CoAl5Te3O18 [#150] was studied in DFT-r2SCAN, where its bulk modulus B0 equals 226 GPa.
Within r2SCAN+rVV10, InGeSiP [#25] is found to have an E_form of -0.14 eV atom⁻¹.